Computed values

Task: estimate the DFT (PBEsol) result for TaNb2W8 (space group C2/m).
Answer: density of states within about 0.4 eV of the Fermi level 0.433 states/eV per atom

Q: What does r2SCAN+SOC give for a neutral C monovacancy (next to 3 Ti and 3 V) in VTi2WC4 (space group R-3m, No. 166) (32-atom cell)?
A: The density of states within about 0.4 eV of the Fermi level is 0.380 states/eV per atom.

Task: estimate the WC result for Pt3NiCuAl7 (space group Amm2).
Answer: density of states within about 0.4 eV of the Fermi level 0.375 states/eV per atom

Q: What does TASK give for an Al dopant on a Ga site in Ga2ZnMgSr (space group I-4m2, No. 119) (25% Al)?
A: The density of states within about 0.4 eV of the Fermi level is 0.372 states/eV per atom.

Task: estimate the AM05 result for Pd5Ag3 (space group Imm2, No. 44).
Answer: density of states within about 0.4 eV of the Fermi level 0.966 states/eV per atom

Q: What does HSE06 hybrid DFT give for a neutral Ni monovacancy (6-fold site) in Ga2Ni3La2 (space group P21/m, No. 11) (28-atom cell)?
A: The density of states within about 0.4 eV of the Fermi level is 0.465 states/eV per atom.

Task: estimate the r2SCAN meta-GGA result for Co2Rh7 (space group P-31m, No. 162) (remark: not the ground state).
Answer: density of states within about 0.4 eV of the Fermi level 1.235 states/eV per atom, spin polarisation near the Fermi level -9.54 % and largest spin moment on one atom 2.255 μB

Task: estimate the HSE06 hybrid DFT result for a neutral In monovacancy in AlIn2La6 (space group P31m, No. 157) (27-atom cell).
Answer: density of states within about 0.4 eV of the Fermi level 0.918 states/eV per atom